Calculations on a C atom (in C4H12NSi; bonded to 3 H and C; one of 2 alike) of the adsorbed product of the step O-H* + SiH2(NEt2)2 → O-SiH2(NEt2)* + HNEt2 on amorphous SiO2 with 4.1 OH per nm² (coverage 0.69 per nm²) with r2SCAN+rVV10 (remark: one small patch, and a learned potential made the glass; the surface is metastable, as it has a lower form; the product may have lower forms) yield a length of the C–H bond of 1.09 angstrom, a C–C bond length of 1.52 angstrom and a z coordinate relative to the highest non-hydrogen atom of the slab without adsorbate of -0.2 angstrom.